1. Ga1 In1 O3 (#161), zinc-for-gallium substitution (Zn<sub>Ga</sub>), 12.5% Zn substitution: GGA-PBEsol total spin moment per cell 1 μ_B, highest spin moment of any atom 0.094 μ_B
2. θ-Al2O3 (C2/m), Hg substituting for Al (6-fold site), 1 in 12: GGA-PBE total spin moment per cell 1 μ_B, highest spin moment of any atom 0.200 μ_B
3. B1 N1 (#187), neutral nitrogen monovacancy (V<sub>N</sub>) (site 1 of 2), calculated in a cell of 48 atoms: rSCAN total spin moment per cell 1 μ_B, highest spin moment of any atom 0.106 μ_B
4. 2H-CuAlO2 (P63/mmc), Hg substituting for Al, 1 in 8: WC (remark: doubtful: the moment doesn't fit the electron count, so bands are partly filled on this k-mesh) total spin moment per cell 0.787 μ_B, highest spin moment of any atom 0.112 μ_B
5. Ag1 Bi1 Cl1 P1, sulfur-for-phosphorus substitution (S<sub>P</sub>) in a sheet, in-plane strain ε<sub>xx</sub> = ε<sub>yy</sub> = +1%, 25% S: GGA-PBEsol (remark: doubtful) total spin moment per cell 0.994 μ_B, highest spin moment of any atom 0.136 μ_B
6. Al2 Hg1 Se4 (#141), neutral mercury-on-aluminum antisite (Hg<sub>Al</sub>), calculated in a cell of 28 atoms: MS2 (remark: doubtful: the moment doesn't fit the electron count, so bands are partly filled on this k-mesh) total spin moment per cell 0.564 μ_B, highest spin moment of any atom 0.078 μ_B
7. ordered WS<sub>1.5</sub>Se<sub>0.5</sub> (#12), bismuth-for-tungsten substitution (Bi<sub>W</sub>) (next to 4 S and 2 Se), on 1 of 8 sublattice sites: LDA (remark: doubtful) total spin moment per cell 0.001 μ_B, highest spin moment of any atom 0.000 μ_B
8. Fe1 K1 S2 (#15), antimony-for-sulfur substitution (Sb<sub>S</sub>), on 1 of 16 sublattice sites: GGA-PBEsol (remark: doubtful) total spin moment per cell 0.000 μ_B, highest spin moment of any atom 2.682 μ_B
9. HCrO2 (Pm), neutral H interstitial, 32-atom cell: GGA-PBEsol total spin moment per cell 1 μ_B, highest spin moment of any atom 3.185 μ_B
10. Cl3 Cs2 F3 Tl2 (#160), neutral thallium monovacancy (V<sub>Tl</sub>) (site 2 of 2), calculated in a cell of 30 atoms: r²SCAN (remark: doubtful: the moment doesn't fit the electron count, so bands are partly filled on this k-mesh) total spin moment per cell 0.778 μ_B, highest spin moment of any atom 0.186 μ_B
11. Cd5 S1 Se5 Zn1 (#156), neutral cadmium monovacancy (V<sub>Cd</sub>) (site 3 of 5), calculated in a cell of 36 atoms: PBE+D3(BJ) (remark: doubtful) total spin moment per cell 0.473 μ_B, highest spin moment of any atom 0.102 μ_B
12. In1 Sb1 Se3, phosphorus-for-selenium substitution (P<sub>Se</sub>) (next to 3 Sb) in a sheet, 4.76% P substitution: PBE+D3(BJ) (remark: doubtful) total spin moment per cell 0.000 μ_B, highest spin moment of any atom 0.000 μ_B
13. ordered Cd<sub>0.5</sub>Zn<sub>0.5</sub>S<sub>0.75</sub>Se<sub>0.25</sub> (#156), lithium-for-cadmium substitution (Li<sub>Cd</sub>) (next to 1 S and 3 Se), on 1 of 8 sublattice sites: BLYP (remark: doubtful: the moment doesn't fit the electron count, so bands are partly filled on this k-mesh) total spin moment per cell 0.560 μ_B, highest spin moment of any atom 0.077 μ_B
14. Cu1 O1 Rb1 (#139), manganese-for-copper substitution (Mn<sub>Cu</sub>), on 1 of 12 sublattice sites: GGA-PBE total spin moment per cell 4 μ_B, highest spin moment of any atom 3.935 μ_B
15. Pb2ZrTiO6 (P4mm), In substituting for Pb, 1 in 6: r2SCAN+rVV10 total spin moment per cell 1 μ_B, highest spin moment of any atom 0.164 μ_B
16. ordered In<sub>0.25</sub>Ga<sub>0.75</sub>Te<sub>0.25</sub>Se<sub>0.75</sub> (#156), bromine-for-selenium substitution (Br<sub>Se</sub>) (site 3 of 3), on 1 of 12 sublattice sites: PBE+D3 (remark: doubtful: the moment doesn't fit the electron count, so bands are partly filled on this k-mesh) total spin moment per cell 0.555 μ_B, highest spin moment of any atom 0.044 μ_B